Computed values

- Au₃Cd (No. 221): r2SCAN L* 84, color coordinate a* 9, colour coordinate b* 9, CIELAB chroma 13
- Cu4GaGe (Cmcm): r2SCAN L* 88, color coordinate a* -2, colour coordinate b* 9, CIELAB chroma 10
- La₂Pt₄Al₃Sn (No. 115): r2SCAN L* 78, color coordinate a* -1, colour coordinate b* 7, CIELAB chroma 7
- HfNb₂Si (No. 63): r2SCAN L* 79, color coordinate a* -3, colour coordinate b* 6, CIELAB chroma 7